DFT results

MoO(NH$_{3}$)(OH)* → MoO$_{2}$(NH$_{3}$)* + H* on the Mo/N-terminated β-Mo$_{2}$N(001) surface by harmonic transition-state theory on RPBE//rev-vdW-DF2 -> log10 of the forward rate constant in s⁻¹ (200 °C) 6.0, log10 of the forward rate constant in s⁻¹ (300 °C) 7.3, log10 of the forward rate constant in s⁻¹ (400 °C) 8.1, log10 of the backward rate constant in s⁻¹ (300 °C, per site at unit coverages) 0.8
O$_{2}$ adsorbate on Mo$_{3}$Si(110), Si-terminated by detailed balance with unit sticking on optB88-vdW//rev-vdW-DF2 (remark: the same calculation in rev-vdW-DF2 missed its lab check on binding energies) -> log10 of the desorption rate constant in s⁻¹ (200 °C) -10.6, log10 of the desorption rate constant in s⁻¹ (300 °C) -5.9, log10 of the desorption rate constant in s⁻¹ (400 °C) -2.6
pristine copper (111) substrate, N atom (bonded to 2 H and C, and to Cu of the surface) of intact adsorbed aniline, adsorbate coverage of 1.14 per nm² by r2SCAN ΔSCF on r2SCAN+rVV10 geometries (remark: not checked against measurements) -> core-level N 1s binding-energy shift (relative to N bonded to 2 H and C in gaseous aniline, after adding the adsorbate-free surface's work function) -0.18 eV, initial-state part of the N 1s shift (relative to N bonded to 2 H and C in gaseous aniline, after adding the adsorbate-free surface's work function) 2.38 eV, final-state (screening) part of the N 1s shift (relative to N bonded to 2 H and C in gaseous aniline, after adding the adsorbate-free surface's work function) -2.56 eV
gaseous Hf(vinyl)Cl3, name: trichloro(vinyl)hafnium by binary-encounter-Bethe (BEB) theory on Hartree-Fock orbitals with an ωB97M-V threshold (remark: not checked against measurements; Hartree-Fock's electronic state may differ from DFT's) -> total electron-impact ionization cross section at 12 eV 0.214 Å², total electron-impact ionization cross section at 15 eV 1.81 Å², total electron-impact ionization cross section at 20 eV 6.05 Å², total electron-impact ionization cross section at 30 eV 11.6 Å², total electron-impact ionization cross section at 50 eV 16.1 Å², total electron-impact ionization cross section at 70 eV 17.0 Å²